Calculated properties

CoZnOTe (P3m1) was studied in PBEsol, where its formation energy equals -0.18 eV per atom. TiNi₃ (Pm3̄m) (keeping the TiPt₃ lattice) was studied in PBEsol, where its elastic constant C44 equals 45.73 GPa, its largest spin moment on one atom equals 0.000 μB, its Poisson's ratio (Hill average) equals 0.117, its longitudinal speed of sound in a polycrystal equals 3.969 km/s, its transverse speed of sound in a polycrystal equals 2.614 km/s and its elastic Debye temperature equals 346.9 K. Hf3TiS8 (P2/m) was studied in PET-OMAD-S+D3(BJ) (machine-learned potential), where its lowest optical phonon at the zone centre (negative if imaginary) equals 36.19 cm⁻¹. Within PBE+D3(BJ), HfSSe (P3m1) is found to have a shear modulus (Hill average) of 27.39 GPa, a Young's modulus (Hill average) of 66.36 GPa, an elastic constant C11 of 132.9 GPa, an elastic constant C12 of 25.64 GPa and an elastic constant C13 of 8.67 GPa. TiPdTe₂S₂ (P2/m) was studied in PET-OMat-S (machine-learned potential) (remark: without LO-TO splitting), where its highest zone-center phonon frequency equals 323 cm⁻¹. Within r²SCAN, Cu₄In₃AlO₈ (P2/m) is found to have a mean electron effective mass of 0.51 electron masses. An atomically thin sheet of W₂S₃Se (uniaxial Δa/a_0 = +3% at fixed transverse dimensions, with a the shortest lattice vector) was studied in GFN1-xTB (tight binding), where its mean electron effective mass equals 0.39 electron masses. Within PBE, Zn₂SnGeO₆ (R3) (biaxially strained by -1.5% in the (101̄0) plane) is found to have a lattice constant c of 13.54 Å, a density of 6.559 g/cm³, a mean distance to the nearest neighbour of 1.951 Å, a shortest distance from O to its first shell of neighbours of 1.893 Å, a longest distance from O to its first shell of neighbours of 2.331 Å and a strain normal to the (10-10) plane of 1.235 %. Within PBE, Hf₂TiVO₈ (P2/m) (applied [001]–[010] shear of +1.5%) is found to have a largest spin moment on one atom of 0.998 μB, an energy relative to the unstrained cell of 0.908 meV/atom and a shear stress of 1.655 GPa. PbSi₇C₄Ge₄ (P3m1) was studied in revTPSS (remark: doubtful: it includes the strain energy of another functional's geometry), where its formation energy equals 0.41 eV per atom. Within PBE, Na₂TeO (P31m) is found to have a density of 3.265 g/cm³, a mean distance to the nearest neighbour of 2.177 Å, a lattice constant a of 8.052 Å, a lattice constant c of 5.152 Å and a mean distance from the Te site to its first shell of neighbours of 2.035 Å. Sc₅GaN₆ (C2/m) (keeping the Sc₅InN₆ lattice) was studied in r2SCAN+rVV10, where its calculated band gap equals 0.71 eV.